formula  symmetry  system  theory  remark  result
Nb5Al3  I4/mcm  (101)-oriented surface, slab thickness = 4.5 Å  r²SCAN  -  mean nearest-neighbour distance 2.650 angstrom; z_max − z_min of the slab's atomic positions 3.087 angstrom; minimum atomic pair distance r_min 2.431 angstrom
Rh5Ni  P4/mmm  (110) surface, 3.8 Å film  PBEsol  -  vacuum work function 5.32 eV
Cs2TiF6  Fm-3m  (110)-oriented surface, slab thickness = 12.7 Å  r²SCAN  -  electron affinity 3.30 eV
Ti3Rh2Au  P4/mmm  -  PBEsol+DMFT  -  maximum long-time d-shell magnetic moment in the paramagnetic phase 0.371 μ_B; maximum instantaneous local moment of a d shell 1.660 μ_B
Ag8PdZnAl2  Cm  two dopants in close proximity  HISS  -  mean density of states in a window of roughly ±0.4 eV centred on E_F 0.240 states/eV per atom
InAu2SbBi2  R3m  -  BLYP  -  formation energy 0.02 eV/atom
YGaAl2N4  Pm  Zn atom occupying a Ga lattice site, 1-in-4 replacement  HSE06  -  energy of substitution 2.73 eV
NbOBrI2  C2/m  Mo substituting for Nb, 1 in 6  r2SCAN+rVV10  doubtful: the result may have an error that comes from the set-up or the analysis  largest local spin magnetic moment μ_spin 0.550 μ_B